DFT results

ordered Cd$_{0.6}$Zn$_{0.4}$S$_{0.4}$Te$_{0.6}$ (11-20) (space group R3m), slab thickness = 8.5 Å | HSE12s | calculated smallest direct gap: 2.385 eV